Computed values

compound & symmetry & functional & density-of-states mass of the holes in HSE06 [mₑ] & complexity factor of the holes in HSE06 & hole mass in HSE06, in the lightest direction [mₑ] & hole mass in HSE06, in the heaviest direction [mₑ] & least vertical distance from the holes' band to the next, near its edge, in HSE06 [eV] & assured complexity factor of the holes in HSE06 \\
\hline
InSeS & P2$_{1}$/c & HSE06 hybrid DFT & 2.40 & 3.3 & 0.44 & 4.52 & 0.06 & 3.3 \\